Computed values

With r2SCAN+rVV10, we obtain for NaTl2U3Se8 [R3m, #160] a formation enthalpy of -1.19 eV atom⁻¹.